[PET-OMat-S (machine-learned potential)] Zr3WO8 in P-4m2: volume = 11.2 Å³ per atom
[GGA-PBEsol] ordered In0.5Al0.5Sb in P3m1, trigonal: volume = 31.9 Å³ per atom
[PBEsol+D3] ordered K0.25Na0.75H in Pm-3m, cubic: volume = 15.8 Å³ per atom
[MACE-MPA-0 (machine-learned potential)] YPrH6 in P4/mmm, tetragonal: volume = 9.5 Å³ per atom